{"formula": "Ba2ZnMoO6", "sg": "Fm-3m", "case": "16 GPa", "xc": "optB88-vdW", "calculated smallest direct gap [eV]": 2.541}
{"formula": "InAlPSb", "sg": "Pmm2", "xc": "PBE0", "calculated smallest direct gap [eV]": 1.416}